Simulation summary

Compound	Space group	Method	Interband ε2 (3 eV)	Interband ε2 (5 eV)
PtCuSi	F-43m	DFT (r2SCAN)	3.6	7.3
TaIr3Ga2	P4/mmm	DFT (r2SCAN)	13	9.9